Relaxed structures from a DFT study of these cases:
- In in place of one Mo atom 1.2 Å below the Si-terminated hexagonal MoSi2(10-11) surface
- In in place of one Mo atom 1.7 Å below the Si-terminated hexagonal MoSi2(10-11) surface
- In in place of one Mo atom 2.4 Å below the Si-terminated hexagonal MoSi2(10-11) surface
- In in place of one Mo atom 4.6 Å below the Si-terminated hexagonal MoSi2(10-11) surface

They can include metastable forms, forms that only their symmetry keeps from distorting, and reference structures, such as a clean host or a free molecule. Many lattices were held, and may come from another functional. Learned potentials proposed many of the starting structures, and made any amorphous part.

A slab (1 In, 17 Mo and 40 Si atoms), relaxed in rev-vdW-DF2 with the first 18 atoms held:
58
Lattice="8.0505 0 0 -2.6412 8.8361 0 0 0 23.8" pbc="T T F"
Si 4.406 2.539 5.5
Si 6.859 3.272 5.518
Si 3.085 6.957 5.5
Si 5.538 7.69 5.518
Si 1.932 0.578 6.096
Si 0.611 4.996 6.096
Mo 4.406 0.114 6.648
Si 6.879 0.835 6.639
Mo 3.085 4.532 6.648
Si 5.559 5.253 6.639
Mo 0.622 2.592 7.217
Mo -0.699 7.01 7.217
Si 3.085 2.107 7.795
Mo 5.548 2.862 7.786
Si 1.764 6.525 7.795
Mo 4.228 7.28 7.786
Si 0.632 0.189 8.338
Si -0.689 4.607 8.338
Si 5.506 0.479 8.891
Si 1.744 4.175 8.871
Si 4.179 4.898 8.892
Si 0.433 8.59 8.87
Si 7.32 2.185 9.502
Si 5.99 6.602 9.494
Si 2.891 6.864 10.043
Mo 1.733 1.722 10.086
Si 4.203 2.44 10.054
Mo 0.407 6.137 10.063
Mo 5.984 4.212 10.611
Mo 4.675 8.632 10.603
Mo 4.194 0.041 11.184
Si 0.392 3.706 11.222
Mo 2.863 4.466 11.186
Si -0.921 8.13 11.195
Si 5.989 1.781 11.711
Si 4.661 6.21 11.75
Si -0.956 5.768 12.317
Si 0.378 1.31 12.427
Si 2.808 2.133 12.422
Si 1.506 6.492 12.367
Si 4.627 3.825 12.96
Si 3.269 8.232 12.986
Mo 7.048 3.288 13.415
Mo -2.289 7.768 13.364
Si 1.519 4.004 13.532
Si 0.151 8.463 13.483
Mo 4.559 1.379 14.084
Mo 3.33 5.823 14.064
Mo 0.134 6.037 14.529
Si 7.061 0.964 14.592
Si 5.778 5.279 14.821
Si 1.895 7.793 15.178
Si 3.592 3.591 15.293
Si 4.484 7.609 15.722
In 1.94 1.459 15.803
Si 5.918 2.926 15.8
Si 0.16 3.687 15.821
Si -1.232 7.623 15.867

A slab (1 In, 17 Mo and 40 Si atoms), relaxed in rev-vdW-DF2 with the first 18 atoms held:
58
Lattice="8.0505 0 0 -2.6412 8.8361 0 0 0 23.8" pbc="T T F"
Si 4.406 2.539 5.5
Si 6.859 3.272 5.518
Si 3.085 6.957 5.5
Si 5.538 7.69 5.518
Si 1.932 0.578 6.096
Si 0.611 4.996 6.096
Mo 4.406 0.114 6.648
Si 6.879 0.835 6.639
Mo 3.085 4.532 6.648
Si 5.559 5.253 6.639
Mo 0.622 2.592 7.217
Mo -0.699 7.01 7.217
Si 3.085 2.107 7.795
Mo 5.548 2.862 7.786
Si 1.764 6.525 7.795
Mo 4.228 7.28 7.786
Si 0.632 0.189 8.338
Si -0.689 4.607 8.338
Si 5.504 0.479 8.883
Si 1.75 4.171 8.876
Si 4.178 4.904 8.892
Si 0.429 8.592 8.874
Si 7.312 2.184 9.501
Si 5.98 6.594 9.505
Si 4.21 2.442 10.048
Si 2.889 6.856 10.049
Mo 1.732 1.713 10.073
Mo 0.417 6.143 10.078
Mo 5.982 4.21 10.584
Mo 4.649 8.636 10.642
Mo 4.194 0.043 11.196
Si 0.397 3.712 11.209
Mo 2.859 4.485 11.201
Si -0.931 8.109 11.187
Si 5.952 1.803 11.745
Si 4.65 6.188 11.766
Si 0.334 1.373 12.329
Si -0.954 5.754 12.324
Si 2.815 2.106 12.37
Si 1.605 6.424 12.431
Si 3.317 8.245 12.989
Si 4.506 3.904 13.146
Mo 7.036 3.351 13.363
Mo -2.279 7.714 13.426
Si 0.169 8.468 13.41
Si 1.513 4.106 13.532
Mo 4.646 1.418 14.055
Mo 1.415 1.671 14.53
Mo 0.181 6.09 14.556
Si 7.068 0.812 14.832
Si 5.812 5.471 14.812
Si 3.245 3.201 15.344
Si 1.403 8.223 15.443
Si 5.804 3.191 15.726
Si 0.118 3.601 15.698
Si -1.109 8.174 15.746
In 2.706 5.707 15.973
Si 4.717 7.564 16.034

A slab (1 In, 17 Mo and 40 Si atoms), relaxed in rev-vdW-DF2 with the first 18 atoms held:
58
Lattice="8.0505 0 0 -2.6412 8.8361 0 0 0 23.8" pbc="T T F"
Si 4.406 2.539 5.5
Si 6.859 3.272 5.518
Si 3.085 6.957 5.5
Si 5.538 7.69 5.518
Si 1.932 0.578 6.096
Si 0.611 4.996 6.096
Mo 4.406 0.114 6.648
Si 6.879 0.835 6.639
Mo 3.085 4.532 6.648
Si 5.559 5.253 6.639
Mo 0.622 2.592 7.217
Mo -0.699 7.01 7.217
Si 3.085 2.107 7.795
Mo 5.548 2.862 7.786
Si 1.764 6.525 7.795
Mo 4.228 7.28 7.786
Si 0.632 0.189 8.338
Si -0.689 4.607 8.338
Si 5.499 0.472 8.899
Si 1.745 4.174 8.877
Si 4.185 4.89 8.891
Si 0.428 8.592 8.87
Si 7.302 2.171 9.485
Si 5.987 6.619 9.511
Si 2.896 6.868 10.041
Mo 1.729 1.717 10.078
Si 4.224 2.418 10.054
Mo 0.404 6.135 10.056
Mo 5.961 4.208 10.65
Mo 4.664 8.639 10.636
Mo 4.2 0.031 11.176
Si 0.36 3.685 11.177
Mo 2.857 4.462 11.183
Si -0.905 8.132 11.23
Si 4.662 6.183 11.746
Si 5.974 1.835 11.863
Si 0.381 1.403 12.348
Si -0.958 5.747 12.324
Si 2.84 2.085 12.373
Si 1.51 6.501 12.362
Si 4.728 3.768 12.941
Si 3.297 8.226 12.989
Si 1.472 4.041 13.422
Mo -2.282 7.751 13.379
Si 0.2 8.478 13.544
Mo 4.644 1.345 14
Mo 3.397 5.756 14.03
Mo 0.154 6.015 14.513
Mo 1.464 1.631 14.566
Si 7.085 1.009 14.654
Si 5.788 5.546 14.763
Si 3.333 3.327 15.097
Si 1.932 7.617 15.193
Si 0.612 3.747 15.627
Si 4.534 7.494 15.729
Si -1.15 7.967 15.785
Si 5.598 0.355 16.569
In 5.803 3.126 16.647

A slab (1 In, 17 Mo and 40 Si atoms), relaxed in rev-vdW-DF2 with the first 18 atoms held:
58
Lattice="8.0505 0 0 -2.6412 8.8361 0 0 0 23.8" pbc="T T F"
Si 4.406 2.539 5.5
Si 6.859 3.272 5.518
Si 3.085 6.957 5.5
Si 5.538 7.69 5.518
Si 1.932 0.578 6.096
Si 0.611 4.996 6.096
Mo 4.406 0.114 6.648
Si 6.879 0.835 6.639
Mo 3.085 4.532 6.648
Si 5.559 5.253 6.639
Mo 0.622 2.592 7.217
Mo -0.699 7.01 7.217
Si 3.085 2.107 7.795
Mo 5.548 2.862 7.786
Si 1.764 6.525 7.795
Mo 4.228 7.28 7.786
Si 0.632 0.189 8.338
Si -0.689 4.607 8.338
Si 1.76 4.19 8.839
Si 5.5 0.456 8.886
Si 4.199 4.891 8.895
Si 0.429 8.591 8.857
Si 7.302 2.165 9.487
Si 5.982 6.612 9.511
Si 4.203 2.441 10.029
Si 2.902 6.864 10.047
Mo 1.729 1.716 10.088
Mo 0.395 6.131 10.067
Mo 4.664 8.631 10.645
Mo 5.982 4.215 10.703
Si 0.445 3.722 11.057
Mo 4.194 0.005 11.16
Mo 2.842 4.485 11.18
Si -0.9 8.147 11.201
Si 5.915 1.728 11.73
Si 4.677 6.194 11.798
Si 0.448 1.275 12.348
Si -0.912 5.906 12.315
Si 2.83 2.071 12.372
Si 1.575 6.501 12.392
Si 4.518 3.804 12.918
Si 3.356 8.27 13.016
Mo -2.234 7.774 13.437
In -0.907 3.393 13.515
Si 0.253 8.479 13.515
Si 1.755 4.103 13.653
Mo 4.682 1.365 13.966
Mo 3.471 5.822 14.066
Mo 1.533 1.682 14.57
Mo 0.208 6.066 14.557
Si 7.204 0.763 15.021
Si 5.827 5.763 15.111
Si 2.035 7.761 15.183
Si 3.531 3.324 15.285
Si 0.397 3.699 15.834
Si -1.035 8.09 15.772
Si 5.988 2.717 15.888
Si 4.469 7.475 15.985

A slab (1 In, 17 Mo and 40 Si atoms), relaxed in rev-vdW-DF2 with the first 18 atoms held:
58
Lattice="8.0505 0 0 -2.6412 8.8361 0 0 0 23.8" pbc="T T F"
Si 4.406 2.539 5.5
Si 6.859 3.272 5.518
Si 3.085 6.957 5.5
Si 5.538 7.69 5.518
Si 1.932 0.578 6.096
Si 0.611 4.996 6.096
Mo 4.406 0.114 6.648
Si 6.879 0.835 6.639
Mo 3.085 4.532 6.648
Si 5.559 5.253 6.639
Mo 0.622 2.592 7.217
Mo -0.699 7.01 7.217
Si 3.085 2.107 7.795
Mo 5.548 2.862 7.786
Si 1.764 6.525 7.795
Mo 4.228 7.28 7.786
Si 0.632 0.189 8.338
Si -0.689 4.607 8.338
Si 1.703 4.148 8.811
Si 4.267 4.933 8.825
Si 5.517 0.452 8.88
Si 0.426 8.607 8.864
Si 7.322 2.157 9.49
Si 6.036 6.625 9.515
Si 4.303 2.343 9.997
Si 2.886 6.949 9.996
Mo 1.778 1.779 10.099
Mo 0.414 6.107 10.138
Mo 4.701 8.633 10.644
Mo 5.934 4.196 10.655
Mo 4.193 0.043 11.195
Si 0.27 3.713 11.175
In 2.864 4.434 11.295
Si -0.892 8.12 11.284
Si 5.985 1.808 11.79
Si 4.757 6.266 11.817
Si 0.381 1.353 12.384
Si -0.909 5.751 12.417
Si 2.814 1.916 12.465
Si 1.456 6.64 12.486
Si 3.35 8.257 13.039
Si 4.808 3.871 13.163
Mo -0.864 3.347 13.413
Mo -2.26 7.772 13.458
Si 0.214 8.496 13.675
Si 1.494 4.088 13.87
Mo 4.712 1.409 14.044
Mo 3.38 5.813 13.997
Mo 1.493 1.667 14.625
Mo 0.187 6.12 14.646
Si 7.152 0.903 14.837
Si 5.828 5.449 14.969
Si 3.379 3.304 15.234
Si 2.06 7.801 15.244
Si 5.874 3.065 15.753
Si 4.511 7.433 15.829
Si 0.136 3.641 15.891
Si -1.168 8.058 15.851
